Simulation summary

rev-vdW-DF2 gives the reaction CHCHC(O)CHC* → CCHC(O)CHC* + H* on Ru(0001) (remark: this method missed its lab check) an activation barrier from the adsorbed reactant of 0.27 eV.
optB88-vdW//rev-vdW-DF2 gives the reaction CCCH(O)O* → CCCHO* + O* on Mo(321) (remark: the same calculation in rev-vdW-DF2 missed its lab check) an activation barrier from the adsorbed reactant of 0.07 eV.